formula & symmetry & method & result \\
\hline
CuIrSr & Imma, #74 & DFT-r2SCAN & zz component of the Sr electric-field-gradient tensor in its principal axis system -3.26 ×10²¹ V/m²; quadrupole asymmetry parameter for strontium 0.96; magnitude of the Sr quadrupole coupling constant 24.0 MHz; highest pure quadrupole resonance frequency of strontium 3.69 MHz; zz component of the Cu electric-field-gradient tensor in its principal axis system -6.87 ×10²¹ V/m²; quadrupole asymmetry parameter for copper 0.16 \\
Pt3Ni2Y & P6/mmm, #191 & DFT-r2SCAN & density of states at the Fermi level 0.83 per eV per atom \\
ZnK2GeTe4 & I-42m, #121 & r2SCAN+SOC & spin-splitting energy ΔE (VB) 0.00 meV; spin-orbit-induced spin splitting in the conduction band 3 meV; conduction-band spin-splitting constant α 0.15 eV Å \\
MnCa4N4 & P-1, #2 & DFT-r2SCAN & energy separation to the next valence band of the same spin 0.00 eV \\